Calculated properties

## Mo₄Zr₄SiGe₃ (Pm, No. 6)
GGA-PBEsol results
heat of formation: -0.69 eV atom⁻¹

## MgSn₂PbS₄ (P2/m, No. 10)
HSE06 results
remark: doubtful: it includes the strain energy of another functional's geometry
heat of formation: -0.62 eV atom⁻¹

## Fe₇TiZr (Cm, No. 8)
r²SCAN results
remark: doubtful: it includes the strain energy of another functional's geometry
heat of formation: -0.06 eV atom⁻¹

## BiSe2 (Ibam)
SevenNet-l3i5 (machine-learned potential) results
remark: doubtful
heat of formation: -0.18 eV atom⁻¹